Computed values

When Sn$_2$OH$_2$ [C2/m, monoclinic] is calculated with vdW-DF, the volume is 21 A^3/atom.